DFT results

formula; system; functional; remark; result
pristine molybdenum (110) substrate; "C atom (bonded to 3 H and N; one of 2 alike) of intact adsorbed HNMe2, adsorbate coverage of 0.89 per nm²"; r2SCAN ΔSCF on r2SCAN+rVV10 geometries; not checked against measurements; "core-level C 1s binding-energy shift (relative to C bonded to 3 H and N in gaseous HNMe2, after adding the adsorbate-free surface's work function) -0.88 eV; initial-state part of the C 1s shift (relative to C bonded to 3 H and N in gaseous HNMe2, after adding the adsorbate-free surface's work function) 1.66 eV; final-state (screening) part of the C 1s shift (relative to C bonded to 3 H and N in gaseous HNMe2, after adding the adsorbate-free surface's work function) -2.54 eV"
CH3-functionalized a-SiO2 with 4.1 Si-CH3 sites per nm²; "C atom (in a molecule with no bond to the surface; bonded to 3 H and C; one of 4 alike) of intact adsorbed Zr(NEtMe)4, adsorbate coverage of 0.69 per nm²"; HSE06 ΔSCF on r2SCAN+rVV10 geometries; "not checked against measurements; one small patch, and a learned potential made the glass"; core-level C 1s binding-energy shift (relative to C bonded to 3 H and C in gaseous Zr(NEtMe)4) -0.82 eV
Ru(0001) surface with a 1/4 ML p(2×2) oxygen adlayer in hcp hollow sites; C atom (bonded to 3 H and C) of intact adsorbed BuOH, adsorbate coverage of 0.99 per nm²; r2SCAN ΔSCF on r2SCAN+rVV10 geometries; "not checked against measurements; the hole is probably overscreened in this small cell"; "core-level C 1s binding-energy shift (relative to C bonded to 3 H and C in gaseous BuOH, after adding the adsorbate-free surface's work function) -0.74 eV; final-state (screening) part of the C 1s shift (relative to C bonded to 3 H and C in gaseous BuOH, after adding the adsorbate-free surface's work function) -1.56 eV"
amorphous Al2O3 with 7.2 OH groups/nm²; "C atom (in a molecule with no bond to the surface; bonded to H, N and C; one of 2 alike) of intact adsorbed pyrrole, adsorbate coverage of 0.90 per nm²"; r2SCAN ΔSCF on r2SCAN+rVV10 geometries; "not checked against measurements; one small patch, and a learned potential made the glass; the surface is metastable, as it has a lower form; a bond of the surface opens"; "core-level C 1s binding-energy shift (relative to C bonded to H, N and C in gaseous pyrrole) -1.02 eV; initial-state part of the C 1s shift (relative to C bonded to H, N and C in gaseous pyrrole) -0.09 eV; final-state (screening) part of the C 1s shift (relative to C bonded to H, N and C in gaseous pyrrole) -0.93 eV"
bare amorphous InGaZnO4; "C atom (in C2H5Zn; bonded to 2 H, C and Zn) of reacted ZnEt2 (split into C2H5Zn (on O) and C2H5 (on In)), coverage 0.86 per nm²"; HSE06 ΔSCF on r2SCAN+rVV10 geometries; "not checked against measurements; one small patch, and a learned potential made the glass; other products may be lower"; core-level C 1s binding-energy shift (relative to C bonded to 2 H, C and Zn in gaseous ZnEt2) -0.64 eV
AlN(10-10) with one NH2 adsorbed at each top-layer Al site and one H at each top-layer N site; "C atom (in C4H10Al; bonded to 3 H and C; one of 2 alike) of the adsorbed product of the step N-H* + AlEt3 → N-AlEt2* + C2H6, adsorbate coverage of 1.08 per nm²"; PBEsol ΔSCF on r2SCAN+rVV10 geometries; "not checked against measurements; the product may have lower forms"; C 1s binding energy shift relative to C bonded to 3 H and C in gas-phase AlEt3 -1.45 eV
structurally distorted (100)-oriented cubic TaN with a bare surface; C atom (bonded to 3 H and C) of intact adsorbed EtSH, adsorbate coverage of 0.65 per nm²; RPBE ΔSCF on r2SCAN+rVV10 geometries; "not checked against measurements; the thin slab distorts; the surface is metastable, as it has a lower form; the slab is probably too thin, so it may be 0.4 eV off; a charge-transfer final state, so the main line may lie higher"; core-level C 1s binding-energy shift (relative to C bonded to 3 H and C in gaseous EtSH, after adding the adsorbate-free surface's work function) -1.16 eV
bare, unpassivated (001) surface of the C54 polymorph of TiSi2; "C atom (in C3H9Pt; bonded to 3 H and Pt, and to Ti of the surface; one of 2 alike) of reacted Pt(MeCp)Me3 (split into C3H9Pt (on Si and Ti) and C6H7 (on Ti)), adsorbate coverage of 0.64 per nm²"; RPBE ΔSCF on r2SCAN+rVV10 geometries; "not checked against measurements; the thin slab distorts; the surface is metastable, as it has a lower form; other products may be lower"; ΔBE(C 1s) vs. C bonded to 3 H and Pt in MeCpPtMe3(g), after adding the work function Φ of the adsorbate-free surface -1.22 eV
clean TiN(100); "C atom (in C4F5; bonded to 2 C, and to Ti of the surface) of reacted hexafluorobutadiene (split into C4F5 (on Ti) and F (on Ti)), adsorbate coverage of 0.86 per nm²"; PBEsol ΔSCF on r2SCAN+rVV10 geometries; "not checked against measurements; other products may be lower"; core-level C 1s binding-energy shift (relative to C bonded to 2 C and F in gaseous C4F6, after adding the adsorbate-free surface's work function) -6.99 eV
4H-SiC(0001), with one H on each top Si atom; "C atom (in C6H18HfN3; bonded to 3 H and N; one of 6 alike) of the adsorbed product of the step Si-H* + Hf(NMe2)4 → Si-Hf(NMe2)3* + HNMe2, coverage 1.02 per nm²"; HSE06 ΔSCF on r2SCAN+rVV10 geometries; "not checked against measurements; the product may have lower forms"; C 1s core-level shift with respect to C bound to 3 H and N in gas-phase Hf(NMe2)4 -0.06 eV
Si0.5Ge0.5(100)-(2×1), with one H on each dimer atom; "C atom (in C2H5; bonded to 3 H and C) of reacted C2H4 (turned into C2H5 (with H from the slab, on Si)), coverage 0.82 per nm²"; r2SCAN ΔSCF on r2SCAN+rVV10 geometries; "not checked against measurements; one random arrangement of the alloy; other products may be lower"; "C 1s core-level shift (CLS) from the line of C with bonds to 2 H and to C in gas-phase C2H4 -1.42 eV; C 1s chemical shift in the initial-state approximation, referenced to carbon bonded to 2 H and one C in the free C2H4 molecule 0.16 eV; ΔBE_final-state(C 1s) vs. C bonded to 2 H and C in C2H4(g) -1.58 eV"
SiO2 on the polar faces of 4H-SiC (model 4); "C atom (bonded to 3 Si at 1.88 Å; 0.0 Å from the defect's centre; 0.4 Å into the amorphous SiO2 from the interface at the Si face (0001) of 4H-SiC) at a C dangling bond (backed by three Si, a C adatom on the hollow site) (charge -1; 0.4 Å into the amorphous SiO2 from the interface at the Si face (0001) of 4H-SiC) in a stack"; PBEsol ΔSCF on HSE06 geometries; "atoms' shifts narrowly missed their lab check; one small model of the interface"; "EB(C 1s, with defect) − EB(C 1s, same atom without defect) -1.75 eV; C 1s chemical shift due to initial-state effects, relative to the same atom in the defect-free system -1.42 eV; C 1s chemical shift due to final-state effects, relative to the same atom in the defect-free system -0.33 eV"